DFT results

crystal; space group; case; functional; remark; result
monoclinic Hf4ZrTiN4O6; Cm, no. 8; -; HSE; -; calculated bandgap energy 3.42 eV
monoclinic ordered Zr0.5Ti0.5Te2; P2/m, no. 10; Sc atom occupying a Zr lattice site, 1 in 4; rVV10; -; D(E) averaged from about 0.4 eV below to about 0.4 eV above EF 0.415 states/eV per atom
gamma-CuTi-type TiAg; -; -; HSE; -; D(E) averaged from about 0.4 eV below to about 0.4 eV above EF 0.317 states/eV per atom
cubic Sc4O; Pm-3m, no. 221; neutral interstitial O, 35-atom cell; HSE; -; D(E) averaged from about 0.4 eV below to about 0.4 eV above EF 1.008 states/eV per atom
Ba2YO3F; P4/nmm; Sr substituting for Ba (5-fold site), 1 in 8; HISS; -; "calculated largest Eg near the Fermi energy 5.609 eV; calculated energy separation between the highest filled and lowest empty states 5.609 eV"
SnZnO2; P-1; (001) surface, 4.4 Å film; GGA-PBEsol; -; E_surf 0.32 J/m²
triclinic GeSnSiC3; P1, no. 1; -; TASK; doubtful: the gap is so narrow that the bands may be inverted; hole effective mass (harmonic mean over directions) 0.377 m0
Pt2B; Fddd; neutral H interstitial, 24-atom cell; GGA-PBEsol; -; D(E) averaged from about 0.4 eV below to about 0.4 eV above EF 0.264 states/eV per atom
SnTaO3; C2; (100) surface, 5.2 Å film; GGA-PBEsol; -; ionization potential (IP) 5.62 eV
monoclinic Ru2BiPb3; C2/m, no. 12; -; r²SCAN; -; calculated bandgap energy 0.00 eV
trigonal Y9In3N2; P-3m1, no. 164; Cl atom occupying a N lattice site, 1 in 4; HSE; -; D(E) averaged from about 0.4 eV below to about 0.4 eV above EF 0.638 states/eV per atom
tetragonal Ti2GeO6; P42/mnm, no. 136; -; GGA-PBEsol; -; hole effective mass (harmonic mean over directions) 1.819 m0
orthorhombic In4AlPSb4; Imm2, no. 44; (010)-oriented surface, 11.2 Å film; GGA-PBEsol; -; electron affinity 4.12 eV
trigonal Pd3Au4AgSn8; P-3m1, no. 164; neutral Ag-on-Au antisite (next to 2 Pd and 6 Sn), 48-atom cell, from the pure elements; optB88-vdW; doubtful: it includes the strain energy of another functional's geometry; energy of formation 0.46 eV
tetragonal ZrMnGe2; P4/nmm, no. 129; -; HISS; -; "D(E) averaged from about 0.4 eV below to about 0.4 eV above EF 0.307 states/eV per atom; spin polarization near the Fermi level 0.18 %; largest atomic spin magnetic moment 4.267 μB"
cubic lithium superoxide; Pa-3, no. 205; (001)-oriented surface, 9.6 Å film; r²SCAN; -; E_surf -0.17 J/m²
cubic NaPbIrH6; F-43m, no. 216; (110)-oriented surface, 7.8 Å film; r²SCAN; -; electron affinity 2.72 eV
LaAuAl; Imm2; -; GGA-PBEsol; -; B0 78 GPa
orthorhombic In4HgSe3; Pmn21, no. 31; (110)-oriented surface, 12.0 Å film; r²SCAN; -; "mean nearest-neighbour distance 2.703 Å; film thickness measured between the outermost atomic centers 10.84 Å; separation of the closest pair of atoms 2.568 Å"
tetragonal Hf2MnRh; P4/mmm, no. 123; (110)-oriented surface, 4.5 Å film; optB88-vdW; -; "D(E) averaged from about 0.2 eV below to about 0.2 eV above EF 1.011 states/eV per atom; spin polarization near the Fermi level -39.98 %; largest atomic spin magnetic moment 2.145 μB"
Ba2CaPt7Al2; R-3m; neutral Al vacancy, 48-atom cell, from the pure elements; TM; doubtful: it includes the strain energy of another functional's geometry; energy of formation 2.89 eV
A15 niobium stannide; Pm-3n, no. 223; Zr atom occupying a Nb lattice site, 1 in 24; r²SCAN+SOC; doubtful: it includes the strain energy of another functional's geometry; energy of substitution 0.00 eV
monoclinic In3Ga5P4As4; Cm, no. 8; -; GGA-PBEsol; -; "hole effective mass (harmonic mean over directions) 0.116 m0; energy relative to the composition-weighted average of In2PAs and Ga2PAs in their Pmc21 forms 25.27 meV atom⁻¹"
trigonal Mn2SnF6; P-31m, no. 162; -; GGA-PBEsol; -; "arithmetic mean of the Voigt and Reuss shear moduli 19.73 GPa; aggregate Young's modulus Y (VRH) 53.94 GPa; single-crystal elastic constant C11 105.2 GPa; single-crystal elastic constant C12 66.25 GPa; single-crystal elastic constant C13 57.27 GPa; single-crystal elastic constant C33 66.13 GPa"